Simulation summary

Crystal; Space group; Theory; N(EF) [per eV per atom]
MnAu₆Zn₂; C2/m; r²SCAN; 0.26